Simulation summary

LiAlSeBr2 (C222) by r2SCAN -> mass per unit volume 3.14 g cm⁻³, energy relative to the most stable decomposition products 9 meV per atom, cohesive energy (E_coh) 3.45 eV per atom
LiMgF₃ (Pna2₁) by r2SCAN -> volume 9.7 A^3/atom
Li2MgBi (F-43m) by r2SCAN -> highest magnetic moment on any atom 0.19 μB, magnetisation μ0M 0.10 T, absolute value of the spin polarization at EF 11 %, min(E_non-FM) − EFM 6 meV per magnetic atom
MnRuO₄ (P2₁/c) by r²SCAN+U -> energy relative to the most stable decomposition products -5 meV per atom
FeB-type manganese monoboride (Pnma) by PBE -> mass per unit volume 6.56 g cm⁻³, energy relative to the most stable decomposition products -63 meV per atom, cohesive energy (E_coh) 5.56 eV per atom, electronic density of states at the Fermi level N(EF) 0.50 per eV per atom; vs observed: density 6.2 g/cm³ (288 K)
VMn₂Co₃As₃ (C222₁) by r2SCAN -> volume 14.1 A^3/atom
dinickel germanide (Ni₂Ge) (P6₃/mmc) by r2SCAN -> shear modulus of elasticity 51 GPa, modulus of elasticity 142 GPa
zinc silicon nitride (ZnSiN₂) (I4̄2d) by PBE -> E_f -0.75 eV per atom
lithium zinc orthosilicate (Li₂ZnSiO₄) (I4̄) by r²SCAN+U -> mass per unit volume 3.50 g cm⁻³, energy relative to the most stable decomposition products 11 meV per atom
BePO₃F (R3), compare: mixture by PBE -> bandgap (GGA-PBE) 6.13 eV
Mn₄CuGa₃ (I4/mmm) by r2SCAN (remark: the magnetic order is undecided) -> magnetic moment 0.00 μ_B/atom
EuRe₂ (P6₃/mmc) by r2SCAN -> B0 186 GPa